Simulation summary

compound  case  functional  remark  Cl contribution to the conduction band minimum [%]  CB edge exchange splitting (minority spin minus majority spin) [eV]
Cl-doped 2H-MoS2 (P63/mmc, 6.25% of S sites substituted, 2.3×10²¹ cm⁻³)  bulk layered crystal, periodic array of neutral dopants, at the undoped r2SCAN+rVV10 lattice, site symmetry 3m, no spin-orbit coupling  r²SCAN on r²SCAN+rVV10 geometries  not checked against measurements; another form is close in energy, and other methods may prefer it; its carriers are neither clearly free nor bound  3.5  0.094
Cl-doped 2H-MoSe2 (P63/mmc, 6.25% of Se sites substituted, 2.0×10²¹ cm⁻³)  bulk layered crystal, periodic array of neutral dopants, at the undoped r2SCAN+rVV10 lattice, site symmetry 3m, no spin-orbit coupling  r²SCAN on r²SCAN+rVV10 geometries  not checked against measurements; another form is close in energy, and other methods may prefer it  2.8  0.049
2H-MoS2 (P63/mmc) with Cl on 1.56% of the S sites (5.8×10²⁰ cm⁻³)  bulk layered crystal, periodic array of neutral dopants, at the undoped r2SCAN+rVV10 lattice, site symmetry m, no spin-orbit coupling  TASK on r²SCAN+rVV10 geometries  not checked against measurements; another form is close in energy, and other methods may prefer it  0.9  -0.004